Computed values

r²SCAN run on monoclinic Pt3Si4 (C2/m, no. 12) finished: C_abs/V of a small sphere in water (400–700 nm) = 20 μm²/μm³, C_abs/V of a small sphere in water (700–1350 nm) = 7.0 μm²/μm³
r2SCAN+rVV10 run on tetragonal KTcP (P4/nmm, no. 129) finished: C_abs/V of a small sphere in water (400–700 nm) = 22 μm²/μm³, C_abs/V of a small sphere in water (700–1350 nm) = 13 μm²/μm³